Calculated properties

* P vacancy with added F near the interface of pseudomorphic In<sub>0.5</sub>Ga<sub>0.5</sub>As on InP(001), distance from interface 1 into the InP: 2.3 Å: HISS (remark: one site in one model; not checked against measurements) E<sub>pass</sub> (vs. F<sub>2</sub> molecules, E<sub>F</sub> at In<sub>0.5</sub>Ga<sub>0.5</sub>As midgap, exothermic if negative) -4.21 eV, passivation reaction energy (negative if exothermic) from HF, releasing 1/2 H<sub>2</sub>, Fermi level at mid-gap of In<sub>0.5</sub>Ga<sub>0.5</sub>As -1.17 eV